Calculated properties

L12 Ni3Fe; GGA-PBE; density of states within about 0.2 eV of the Fermi energy: 0.754 states/eV per atom; spin polarisation in the vicinity of the Fermi level: -58.61 %; G_VRH: 97.46 GPa; Young's modulus (Voigt–Reuss–Hill average): 250.9 GPa; C11: 279.7 GPa; C12: 155.0 GPa; vs observed: C11 = 246 GPa (298 K), C12 = 148 GPa (298 K)
TiNbO4 in I-4m2, No. 119; GGA-PBE; E_form: -2.77 eV/atom
Ba3Ti2SnO9 in P4/mmm, No. 123, +0.8% biaxial strain in the (100) plane; SevenNet-l3i5 (machine-learned potential); ΔE vs. the undeformed cell: 1.596 meV/atom; average in-plane stress (tensile positive): 2.308 GPa
LuGaSn in Imma, No. 74; PET-OMAD-S (machine-learned potential); E_form: -0.42 eV/atom
CaMnSnO4 in Imma, No. 74; rigid-ion Morse (force field); G_VRH: 31.22 GPa; Young's modulus (Voigt–Reuss–Hill average): 85.94 GPa
CdFe2SiO6 in P-3m1, No. 164; PET-OMat-S (machine-learned potential); C11: 111.3 GPa; C12: 154.1 GPa; C13: 136.2 GPa; C33: 245.5 GPa; C44: 45.16 GPa
In2NAs in P3m1, No. 156, -0.5% biaxial strain in the (0001) plane; GGA-PBE; average volume per atom: 22.1 A^3/atom
Cu2CaSnSe4 in I-42m, No. 121; GGA-PBEsol; computed energy gap: 0.30 eV
LiO4Br, sheet; GGA-PBEsol; average in-plane Young's modulus Y2D: 19.68 N/m
magnesium nitride chloride in R-3m, No. 166, +1.5% shear strain between [11-20] and [1-100]; DFT-LDA; ΔE vs. the undeformed cell: 0.864 meV/atom; τ: 1.372 GPa
AlB7P8 in Fmm2, No. 42; GFN1-xTB (tight binding); directionally averaged hole effective mass (harmonic mean): 0.961 mₑ
In6Se7 in P21/m, +2.4% biaxial strain in the (001) plane, other dimensions held; PET-OMAD-S (machine-learned potential); ΔE vs. the undeformed cell: 8.098 meV/atom; average in-plane stress (tensile positive): 2.005 GPa